r2SCAN predicts that an H atom (neighbours Zn at 1.56 Å (which has 3 O); nearest O at 2.53 and 2.81 Å) at an O vacancy holding two H (charge 0; as two H on metals; the missing O was bonded to 3 In and 1 Zn; nearest metals In at 2.0 Å, In at 2.1 Å, Zn at 2.5 Å, In at 2.6 Å and Zn at 3.2 Å) in In-Ga-Zn oxide (amorphous, 2:1:3 metal atomic ratio) (remark: such values missed their lab check, which had only other elements; a learned potential made the glass) has a ²H quadrupole coupling constant C_Q of 0.068 MHz and a quadrupolar asymmetry of 0.03. rev-vdW-DF2//r2SCAN+rVV10 predicts that the reaction N2H4 → NH2* + NH2* (dissociative adsorption) on bare Cu(111) (0.88 nm² cell) (remark: not checked against measurements) has a pre-reaction adsorption energy, negative when bound of -0.75 eV and a reaction energy with the separated reactants as the zero of energy, to the product of -1.63 eV. HSE06 on r2SCAN geometries gives an O atom (bonded to 2 Ga and 2 Zn; 2.80 Å from the defect) at an O vacancy (charge +2; the missing O was bonded to 1 Ga and 3 Zn; nearest metals Zn at 2.1 Å, Ga at 2.3 Å, Zn at 2.5 Å, Zn at 2.7 Å and Zn at 2.9 Å) in non-crystalline Ga-Zn oxide of metal composition Ga:Zn = 1:2 (remark: such values missed their lab check; a learned potential made the glass; includes a lasting rearrangement of the glass) an oxygen-17 quadrupolar coupling C_Q of -3.97 MHz. r2SCAN + T-matrix and Boltzmann transport gives substitutional Ag on the Zn site (Ag_Zn) in zinc oxide (charge -1, no free-carrier scattering, 1e20 defects/cm³) (remark: this method missed its lab check on dopants that give free carriers; the defect's scattering is probably a little low; rough, as an atom is too loosely held to be harmonic) an avg. phonon-defect scattering rate (ΔIFC only, f = 1.5 THz) of 200 ns⁻¹, an avg. phonon-defect scattering rate (ΔIFC only, f = 2 THz) of 39 ns⁻¹, an avg. phonon-defect scattering rate (ΔIFC only, f = 3 THz) of 64 ns⁻¹ and an avg. phonon-defect scattering rate (ΔIFC only, f = 4 THz) of 60 ns⁻¹. r2SCAN predicts that an O atom (neighbours Zn at 1.88 Å (which has 4 O), Zn at 1.88 Å (4 O), Zn at 1.94 Å (4 O); 3.63 Å from the defect) at an O vacancy with one H 4.8 Å away (charge -1; as H on metal; the missing O was bonded to 1 In and 2 Zn; the metals nearest to the vacant site are In at 1.4 Å, Zn at 2.0 Å, Zn at 2.5 Å, Zn at 3.1 Å and Zn at 3.3 Å) in In-Ga-Zn oxide (amorphous, 1:1:2 metal atomic ratio) (remark: such values missed their lab check; a learned potential made the glass; metals trap two of the electrons, and in HSE06 such forms are almost never as stable as charge +1) has an oxygen-17 quadrupolar coupling C_Q of 4.77 MHz and a quadrupolar asymmetry of 0.57. r2SCAN+rVV10 predicts that the band of the antisymmetric Ru-C stretch of CH bonded to two C and Ru (mixed with the skeletal bend at CH bonded to two C and Ru; 2 modes per cell) at the reacting site after the step RuCp2 → C10H9Ru* + H* (RuCp2 dissociates at a C-H bond of a ring) on bare Ru(0001) (1.0 nm² cell) (remark: such values missed their lab check in r2SCAN+rVV10; the product may have lower forms) has a position of the band's lowest-lying mode in the harmonic approximation of 406 cm⁻¹ and a maximum harmonic wavenumber among the band's modes of 415 cm⁻¹. HSE06 on r2SCAN geometries gives an O atom (bonded to 2 In and 2 Zn; 2.77 Å from the defect) at an O vacancy (charge +2; the missing O was bonded to 2 In and 2 Zn; nearest metals Zn at 2.2 Å, In at 2.5 Å, Zn at 2.6 Å, In at 2.6 Å and Zn at 3.3 Å) in amorphous In-Zn oxide (In:Zn = 1:2) (remark: such values missed their lab check; a learned potential made the glass) an oxygen-17 quadrupolar coupling C_Q of -2.11 MHz. rev-vdW-DF2 gives the reaction Hf(NH)Cl* + H* → Hf(NH)* + HCl* on the Hf/N-terminated HfN(100) surface (remark: this method missed its lab check; freeing the products takes more than this barrier; the path's real top is probably higher; only an estimate, as no saddle converged; a reactant or product has no intact minimum) a reaction barrier referenced to the separately adsorbed reactants of 3.00 eV. r2SCAN predicts that an O atom (bonded to 2 In and 1 Ga; to 1 In and 2 Ga without the defect; 3.42 Å from the defect) at an O vacancy (charge 0; the missing O was bonded to 3 Ga; nearest metals Ga at 1.5 Å, Ga at 1.5 Å, Ga at 3.4 Å, Ga at 3.7 Å and Ga at 3.7 Å) in non-crystalline In-Ga oxide of metal composition In:Ga = 1:5 (remark: such values missed their lab check; a learned potential made the glass; includes a lasting rearrangement of the glass; the sign means little, as η is near 1) has an oxygen-17 quadrupolar coupling C_Q of -3.73 MHz and a quadrupolar asymmetry of 0.92. r2SCAN molecular dynamics gives one impact of a neutral 5 eV F atom on Si(100)-(2×1) with F-saturated dimers (1 F on each dimer Si) (incident along the normal, aimed at a point 0.1 Å from the highest Si atom, on a line that passes 0.59 Å from F 1.5 Å above the top and 0.10 Å from Si at the top, slab at 0 K, depths below the host's highest atom, negative above it) (remark: the total energy wasn't well conserved; one trajectory, not a mean) an E_kin,slab(t = 80.2 fs) of 4.23 eV, an E_kin,slab(t = 101.6 fs) of 4.42 eV, an E_kin,slab(t = 169.9 fs) of 2.54 eV, an E_kin,slab(t = 264 fs) of 4.65 eV, an E_kin,slab(t = 276.6 fs) of 4.07 eV and an E_kin,slab(t = 349.1 fs) of 3.49 eV. transition-state theory on r2SCAN+rVV10 predicts that the reaction Zn-O + H2S → Zn-SH + H-O of one molecule with one Zn-O bond in a-InGaZnO4 (at one 1.97 Å bond picked for a low transition state and for a low product, with the attacked Zn bonded to 4 O, and the leaving O to 2 Zn and 2 In at angles of 84°, 113° and 166° to the bond) (remark: not checked against measurements; a learned potential made the glass; other bonds change too; may be several orders of magnitude too high; the search is unsure in glasses with a metal; includes the molecule's move from another atom, where it may react more easily; the attacked bond doesn't fully break; no tunnelling or back reaction) has a log₁₀ k (k in s⁻¹, from the reactant complex, 25 °C) of 10.8. r2SCAN+rVV10 on rescaled r2SCAN geometries predicts that Br interstitial migration in rhodium silicide (Pnma, No. 62) (at rest Br takes a site of Si and pushes that atom out) (remark: not checked against measurements; the lowest interstitial has a host atom off its site, which may take a high barrier to reach; the small cell strains the interstitial, raising its energy; the small cell strains the saddle, raising its energy; a lower path may have been missed) has a migration barrier for 3D diffusion without ZPE correction of 2.45 eV and an activation energy for three-dimensional migration including r2SCAN zero-point energy of 2.45 eV. DD-r2SCAN predicts that a pair made of substitutional F on the O site and substitutional La on the Hf site (F_O–La_Hf) in ordered Hf0.5Zr0.5O2 (Pc, No. 7) (an ordered alloy, in its lowest form at each charge) (remark: the supercell may bias an open shell's anisotropy; not checked against measurements) has a lowest principal value of the elastic dipole tensor for q = -1, EF = E_VBM (positive = expansive) of 16.4 eV, an intermediate principal value of the force dipole tensor (elastic dipole, positive for dilation of the crystal) in the -1 charge state, EF at the valence band top of 25.4 eV and an elastic dipole tensor, max. principal value (q = -1, EF at VBM, > 0 for expansion) of 29.7 eV. ωB97M-V/C-PCM//B3LYP-D4 predicts that the breaking of the Si-Ge bond in a cluster model of SiGe, SiF3-Ge(GeH3)3, on reaction with HF2⁻ in the aqueous phase (3 further explicit waters, etchant at 1 mol/L, associative path) (remark: this method missed its lab check; the vibrations don't confirm a saddle) has a ΔG(TS3, Si–Ge cleavage) vs. separated reactants at 25 °C of 5.0 kJ mol⁻¹. r2SCAN+rVV10 predicts that the band of the rock of CH3 bonded to N (the 3rd highest in wavenumber of 3 such; 2 modes per cell) at the reacting site before the step O-H* + (O)2Hf(C5H5)(NMe2)* → (O)3Hf(C5H5)* + HNMe2 (earlier: HfCp(NMe2)3 binds at O-H and loses NMe2 as HNMe2, then the grafted group loses NMe2 as HNMe2 to another O-H) on amorphous SiO2 with 4.1 OH/nm² (1.5 nm² cell) (remark: such values missed their lab check in r2SCAN+rVV10; one small patch, and a learned potential made the glass) has a position of the band's lowest-lying mode in the harmonic approximation of 1077 cm⁻¹ and a maximum harmonic wavenumber among the band's modes of 1090 cm⁻¹. rev-vdW-DF2 predicts that an ordered monolayer of the amine C6H7N (R-NH2 → RNH2*, R = phenyl) on bare Mo(110) (4.09 molecules per nm², 2 per cell) (remark: this kind of calculation missed its lab check; such changes were mostly too negative) has a work function shift relative to the uncoated surface of -2.13 eV. harmonic transition-state theory on RPBE//rev-vdW-DF2 gives the reaction Rh(CH2CHCHCH2)(Cp)* → Rh(cyclo[CCHCHCHCH])(CH2CHCHCH2)* + H* on Rh(211) precovered with 7.9 O per nm² (1.78 nm² cell) (remark: the surface itself rearranges; the layer rearranges into a higher form than its reference, and a lower one may exist; may be too fast, as any rise to the separated fragments isn't counted) a log₁₀ of the reaction probability per gas-surface collision at 300 °C, without blocking by the layer of -19.7. DD-PBE0 gives O interstitial in amorphous In-Ga-Zn-O (In:Ga:Zn = 3:1:2) (at a site where it rests at charge 0 as a peroxide ion, with O bonded to Zn at 1.99 Å, In at 2.29 Å, In at 2.36 Å, and O bonded to In at 2.15 Å, In at 2.48 Å, Fermi level at the conduction band minimum, against ½O2) (remark: a learned potential made the glass; not checked against measurements, and a related check on crystals missed; a single hole may be bound too weakly; one site in one model) an E_f (q = -1) of 0.26 eV. r2SCAN predicts that Fe at the coincidence interface of Mo(110) with O-terminated α-quartz SiO2(0001) (one solute atom per 1.19 nm², matched at 17:6 surface cells, rotated by 4.7°, SiO2 strained by -0.9% and -4.3%) (remark: this method missed its lab check; an idealized interface, with no sites tried inside the SiO2; the partner has distorted; the conductor would break within itself first; the fracture surfaces are metastable; the bare oxygen-rich face may have a lower form) has a Rice-Wang strengthening energy per solute atom (positive = strengthening, negative = embrittling), solute remaining on the Mo surface of 0.05 eV and a Δ(2γ_int), solute on the Mo fracture surface of 0.01 J/m². r2SCAN gives B substituting for Si at the coincidence interface of tetragonal MoSi2(110) with N-terminated WC-type TaN(0001) (substituting for Si 2.1 Å from the interface plane, one solute atom per 0.71 nm², matched at 4:9 surface cells, rotated by 0.1°, TaN strained by 2.8% and 2.5%) (remark: not checked against measurements; an idealized interface, with no sites tried inside the TaN) an E_seg relative to a substitutional site in bulk MoSi2 (negative if bound) of -0.58 eV. PBEsol ΔSCF on r2SCAN+rVV10 geometries predicts that an F atom (in F3S; bonded to S; F-S 1.70 Å) of reacted SF4 (split into F3S (on O) and F (on Hf)) on surface-hydroxylated m-HfO2(-111) (2.3 OH_t and 2.3 OH_br per nm²) (coverage 0.76 per nm²) (remark: its lab check passed, but had no case like this; other products may be lower) has a F 1s core ionization energy (relative to the vacuum level of the surface with no adsorbate, calibrated using one experimental peak) of 689.93 eV. HISS gives Ga_Si near the SiO2/GaN polar-face interfaces (2.5 Å into the amorphous SiO2 from interface 1, the Ga face, (0001), of GaN against SiO2, at a site bonded to 4 O) (remark: one site in one model; shallow levels aren't counted) a stable charge from the valence band maximum to the conduction band minimum of GaN of -1 e. HSE06 predicts that a vacant O site (Va_O) in zirconium silicate (I4_1/amd, No. 141) (net spin 1 μB at charge -1 and 0 μB at charge -2, in a metastable form at charge -1) (remark: the spin is unsure; a lower electronic state was found; such energies were too low in their lab check) has a vertical optical transition energy for electron ionization at q = -2 of 1.52 eV and a vertical transition energy for radiative hole capture, initial charge state -2 of 4.94 eV. r2SCAN ΔSCF predicts that an O atom (bonded to 2 Ti at 1.94 to 2.07 Å and 1 Zr at 2.01 Å; 2.7 Å from the defect's centre; 1.7 Å into the monoclinic ZrO2(010) from the electrode's outer plane) at F on O's site (2.0 Å into the monoclinic ZrO2(010) from the electrode's outer plane) in a stack of O-enriched TiN(001)/monoclinic ZrO2(010)/TiN(001) heterostructure (O excess of 5.5 nm⁻²) (remark: atoms' shifts narrowly missed their lab check; one small model of the interface; the oxide's binding energies are probably too high) has an O 1s XPS peak position in binding energy (EF = 0, calibrated to one measured peak) of 529.82 eV.